First-principles data

orthorhombic ordered PbZr₀.₅Ti₀.₅O₃ [Pmm2], started as Pm; SevenNet-0 (machine-learned potential); relative energy E_rel (reference: Pmm2 structure): 0.00 meV per atom
tetragonal Ta₂O₅ [I4/mmm]; LAK (remark: doubtful: it includes the strain energy of another functional's geometry); relative energy E_rel (reference: Pmm2 structure): 125.3 meV per atom
orthorhombic ordered Ba₀.₅Sr₀.₅ZrO₃ [Cmmm]; DFT-PBEsol (remark: doubtful: it includes the strain energy of another functional's geometry); relative energy E_rel (reference: Pmm2 structure): -5.94 meV per atom